DFT results

1. Sr2ZrVO6 (P4/mmm), (001) biaxial strain, ε_∥ = +4.5%, ε_⊥ = 0: WC (remark: doubtful: it includes the strain energy of another functional's geometry) elastic strain energy 96.05 meV/atom
2. In2AsSb (R-3m), +2% biaxial strain in the (10-10) plane: PET-OMAD-S (machine-learned potential) elastic strain energy 3.807 meV/atom, average in-plane stress (tensile positive) 1.221 GPa
3. BaCaMn2O6 (P4/mmm), +1% (001) biaxial strain: PET-OMat-S (machine-learned potential) (remark: not the ground state) elastic strain energy 1.707 meV/atom, average in-plane stress (tensile positive) 2.251 GPa
4. WIrO6 (P4/mmm), +0.5% (100) biaxial strain: PET-MAD-S 1.6 (machine-learned potential) elastic strain energy 0.785 meV/atom, average in-plane stress (tensile positive) 1.897 GPa
5. Co2Ni3Si10 (C2/m), -2% (001) biaxial strain: PET-OMat-S (machine-learned potential) elastic strain energy 6.457 meV/atom, average in-plane stress (tensile positive) -4.099 GPa
6. AlN, under +1.2% shear between [0001] and [1-100]: RPBE+D4 elastic strain energy 0.527 meV/atom, shear stress 1.341 GPa
7. HfZrTi2Ge4Si4 (C222), -0.75% uniaxial strain along [010]: CHGNet 0.3.0 (machine-learned potential) elastic strain energy 0.446 meV/atom, uniaxial normal stress (compression negative) -1.171 GPa
8. MgZr2TiBi2 (Immm), +1% (001) biaxial strain: MACE-MPA-0 (machine-learned potential) (remark: doubtful: it relaxed to a cell whose proportions differ from the given one's by over 8%) elastic strain energy 1.475 meV/atom, average in-plane stress (tensile positive) 1.051 GPa
9. BaGeF6 (R-3m), +1.6% (0001) biaxial strain: MACE-MPA-0 (machine-learned potential) elastic strain energy 2.129 meV/atom, average in-plane stress (tensile positive) 1.375 GPa
10. rock salt LuBi (Fm-3m), +1.6% strain along the [111] axis, no transverse cell relaxation: MACE-MPA-0 (machine-learned potential) elastic strain energy 1.881 meV/atom, uniaxial normal stress (compression negative) 1.249 GPa
11. Ge3Si5 (Pm), -2.4% [100] uniaxial strain: PET-OMat-S (machine-learned potential) elastic strain energy 5.307 meV/atom, uniaxial normal stress (compression negative) -3.277 GPa
12. MgZnO2 (P3m1), +2% strain along the [0001] axis, no transverse cell relaxation: rigid-ion Morse (force field) elastic strain energy 2.226 meV/atom, uniaxial normal stress (compression negative) 3.034 GPa